First-principles data

| crystal | space group | case | method | remark | result |
|---|---|---|---|---|---|
| SrAu11Cu | No. 2 | neutral Cu on the Au site (CuAu) (next to 8 Au and 2 Cu), 26-atom supercell, elemental reference states | DFT (PBEsol) | - | formation energy -0.04 eV |
| Cd3SSe2 | No. 156 | Ga substitutional on Cd (GaCd) (site 3 of 6), 1-in-18 replacement | optB86b-vdW | doubtful: it includes the strain energy of another functional's geometry | substitution energy 0.57 eV |
| K5CoSeO2 | P4/mmm | Sb substituting for Se, 1 in 4 | r2SCAN meta-GGA | - | substitution energy 2.23 eV |
| BaReF6 (11-20) | No. 166 | 7.5 Å thin film | r2SCAN meta-GGA | - | ionization energy 6.11 eV |
| Nb4VIr5 (101) | No. 123 | 11.2 Å thin film | HSE06 hybrid DFT | doubtful: it includes the strain energy of another functional's geometry | surface energy 2.92 J/m2 |
| MAX-phase Nb2GaC | - | As substitutional on Ga (AsGa), 1-in-8 replacement | r2SCAN+SOC | - | density of states within about 0.4 eV of the Fermi level 0.417 states/eV per atom |
| Pd3Si4 | No. 12 | - | MACE-MPA-0 (machine-learned potential) | - | formation energy -0.31 eV/atom |
| NaGdCoWO6 | No. 4 | - | DFT (PBEsol) | - | density of states within about 0.4 eV of the Fermi level 0.348 states/eV per atom; spin polarisation near the Fermi level -92.93 %; largest spin moment on one atom 6.851 μB |